{"compound": "RuWTa₄", "space_group": "P4/mmm", "system": "(110) face, slab thickness = 4.5 Å", "method": "MS-B86bl", "density of states within about 0.2 eV of the Fermi level [states/eV per atom]": 1.366}
{"compound": "Pd₄Ba₂SbS₇", "space_group": "Cm", "system": "two solute atoms near each other", "method": "DFT-HSE06", "theoretical widest gap near the Fermi level [eV]": 0.526, "theoretical gap between filled and empty levels [eV]": 0.526}
{"compound": "AgPd₃Ba₂Sb₄", "space_group": "P-4m2", "system": "neutral silver self-interstitial (Agᵢ), 30-site supercell", "method": "DFT-PBEsol", "density of states within about 0.4 eV of the Fermi level [states/eV per atom]": 0.404}
{"compound": "Al₂Pd₂Ti₃", "space_group": "R-3m", "method": "r2SCAN+D3(BJ)", "density of states within about 0.4 eV of the Fermi level [states/eV per atom]": 0.520, "spin polarisation near the Fermi level [%]": 24.97, "largest spin moment on one atom [μB]": 1.290}
{"compound": "SrAuAg", "space_group": "Pnma", "system": "(110) surface, 7.9 Å film", "method": "HISS", "remark": "doubtful: it includes the strain energy of another functional's geometry", "surface energy [J/m2]": 0.77}
{"compound": "AlGa₉Mg₂", "space_group": "P4/mmm", "system": "neutral gallium vacancy defect (Vac_{Ga}) (site 1 of 4), 24-atom cell, μi = μi(pure element)", "method": "optB88-vdW", "remark": "doubtful: it includes the strain energy of another functional's geometry", "formation energy [eV]": -0.15}
{"compound": "In6Ga2TeSe7", "system": "neutral Te-on-Ga antisite (next to 1 In, 1 Se and 2 Te) in a sheet, 32-atom cell, from the pure elements", "method": "AM05", "remark": "doubtful: it includes the strain energy of another functional's geometry", "formation energy [eV]": 2.03}
{"compound": "Cs2AgAuTe2", "space_group": "P-6m2", "system": "(11-20) surface, 9.5 Å film", "method": "DFT-HSE06", "ionization energy [eV]": 4.52}
{"compound": "MgCd2CuO4", "space_group": "Cmmm", "method": "TPSS", "theoretical band gap [eV]": 0.38}
{"compound": "WRu2Pt", "space_group": "P4/mmm", "system": "neutral Pt vacancy, 32-atom cell", "method": "DFT-r2SCAN", "density of states within about 0.4 eV of the Fermi level [states/eV per atom]": 0.605}
{"compound": "Pt4Si", "space_group": "P4/nmm", "system": "(100) surface, 7.9 Å film", "method": "DFT-PBEsol", "work function [eV]": 5.35}
{"compound": "Ba2PdAg3Sb4", "space_group": "P-4m2", "system": "Pb substituting for Ag (4-fold site), 1 in 12", "method": "rev-vdW-DF2", "remark": "doubtful: it includes the strain energy of another functional's geometry", "substitution energy [eV]": 0.94}
{"compound": "Na₆Rb₃Sb₂AsO₁₂", "space_group": "I222", "method": "MACE-MPA-0 (machine-learned potential)", "bulk modulus [GPa]": 36}
{"compound": "Sc2IrPt", "space_group": "P4/mmm", "method": "MACE-MPA-0 (machine-learned potential)", "elastic constant C44 [GPa]": 71.58, "Poisson's ratio (Hill average)": 0.358, "longitudinal speed of sound in a polycrystal [km/s]": 4.343, "transverse speed of sound in a polycrystal [km/s]": 2.042, "elastic Debye temperature [K]": 264.5}
{"compound": "Sn₃Hg₂CdAg₆S₆Se₆", "space_group": "P1", "method": "WC", "remark": "doubtful: it includes the strain energy of another functional's geometry", "formation energy [eV/atom]": -0.22}
{"compound": "RuTi₃", "space_group": "Fm-3m", "system": "tantalum on the titanium site (Ta_{Ti}) (next to 4 Ru and 4 Ti), 1 out of 24", "method": "r2SCAN+rVV10", "density of states within about 0.4 eV of the Fermi level [states/eV per atom]": 0.834, "spin polarisation near the Fermi level [%]": -3.87, "net spin moment of the cell [μB]": 22.44, "largest spin moment on one atom [μB]": 1.369}